Simulation summary

reaction Ir(cyclo[CCH2CH2CHCHCH2CH2CH])(MeCp)* → Ir(MeCp)* + cyclo[CCH2CH2CHCHCH2CH2CH]* on Ir(111) precovered with 3.7 N per nm², 1.61 nm² cell; r2SCAN+rVV10//rev-vdW-DF2 (remark: the same calculation in rev-vdW-DF2 missed its lab check on clean surfaces' barriers; an adsorbate's ring lies on the surface, and has nearly left its metal; DFT didn't follow the whole path); activation barrier from the adsorbed reactant 1.98 eV
*CH$_3$CHC → *CH$_2$CHC + *H on Mo$_5$Si$_3$(110) (Si-terminated); rev-vdW-DF2 (remark: this method missed its lab check); activation barrier from the adsorbed reactant 1.15 eV
Ru(CH$_3$C(CH)C(CH$_2$)CH$_3$)(CO)$_3$* → Ru(CO)$_3$* + CH$_3$C(CH)C(CH$_2$)CH$_3$* on the Al/Ru-terminated RuAl(110) surface; r2SCAN+rVV10//rev-vdW-DF2 (remark: the same calculation in rev-vdW-DF2 missed its lab check; the barrier may be far too high, as the path may not begin at the reactant's lowest pose; the slab's lower magnetic state isn't used); activation barrier from the adsorbed reactant 1.05 eV
H loss from SiH$_3$CH$_3$* to give SiH$_2$CH$_3$* and H* on the Si-terminated (110) facet of Mo$_3$Si already carrying 7.4 Br adatoms per nm², 1.35 nm² cell; r2SCAN+rVV10//rev-vdW-DF2 (remark: the same calculation in rev-vdW-DF2 missed its lab check on clean surfaces' barriers; the layer rearranges into a higher form than its reference, and a lower one may exist); activation barrier from the adsorbed reactant 0.92 eV; reverse activation barrier from the separately adsorbed products 0.74 eV; energy of the transition state relative to the gas-phase reactant 0.68 eV
Nb(CH$_3$)$_3$Cl$_2$* dissociation to Nb(CH$_2$)(CH$_3$)$_2$Cl$_2$* + H* over Si-precovered, Si-terminated NbSi$_2$(10$\bar{1}$2) (13.7 adatoms/nm²), 1.53 nm² cell; optB88-vdW//rev-vdW-DF2 (remark: the same calculation in rev-vdW-DF2 missed its lab check on clean surfaces' barriers; an adsorbed state may be short-lived; a ligand has nearly left the adsorbed molecule; the layer has a lower arrangement that the search missed); activation barrier from the adsorbed reactant 1.19 eV
reaction MoH2Cp2* → MoH2(Cp)* + (Cp)* on Mo(110); RPBE//rev-vdW-DF2 (remark: an adsorbate's ring lies on the surface, and has nearly left its metal; it probably has a faster way to split); activation barrier from the adsorbed reactant 0.18 eV
loss of one H atom from adsorbed BH$_3$ to the Ru(0001) surface, leaving BH$_2$* and H*, at a boron precoverage of 23.6 atoms per nm², 1.02 nm² cell; optB88-vdW//rev-vdW-DF2 (remark: the same calculation in rev-vdW-DF2 missed its lab check on clean surfaces' barriers; the surface itself rearranges; the layer rearranges into a lower form than its reference; the layer has a lower arrangement that the search missed; the saddle has no imaginary mode on a rigid slab; counts from the reactant's rearranged layer; the top may be too high, as its layer is in a higher form than the reactant's; the search may have missed a lower arrangement of the layer); activation barrier from the adsorbed reactant 0.28 eV
surface reaction cyclo[CH$_2$CH$_2$CH$_2$CH$_2$CH$_2$]* -> cyclo[CH$_2$CH$_2$CH$_2$CH$_2$CH]* + H* on the (131) face of C54 TiSi$_2$, Si/Ti-terminated, in the a < b < c setting; RPBE//rev-vdW-DF2 (remark: the reactant is unbound in this method, so this means little); activation barrier from the adsorbed reactant 0.94 eV
the reaction HfCp2(NH)Cl2* → HfCp2(NH)Cl* + Cl* on Hf/N-terminated HfN(100); optB88-vdW//rev-vdW-DF2 (remark: the same calculation in rev-vdW-DF2 missed its lab check; the saddle has no imaginary mode on a rigid slab); activation barrier from the adsorbed reactant 0.26 eV
the reaction SiCl4* → SiCl3* + Cl* on Ru/Si-terminated CsCl-type RuSi(110) precovered with 6.2 CO per nm², 0.97 nm² cell; RPBE//rev-vdW-DF2 (remark: DFT didn't follow the whole path; the reactant is unbound in this method, so this means little); activation barrier from the adsorbed reactant 1.93 eV
elementary step SiCl$_2$F* → SiCl$_2$* + F* on the Si-terminated ZrSi$_2$(021) surface, axes c < a < b; r2SCAN+rVV10//rev-vdW-DF2 (remark: the same calculation in rev-vdW-DF2 missed its lab check); activation barrier from the adsorbed reactant 1.09 eV
reaction Rh(EtCp)(cod)* → Rh(cyclo[C(CHCH3)CHCHCHCH])(cod)* + H* on Rh(100), cod: 1,5-cyclooctadiene; rev-vdW-DF2 (remark: this method missed its lab check; an adsorbed state has a lower form, perhaps behind a barrier); activation barrier from the adsorbed reactant 0.23 eV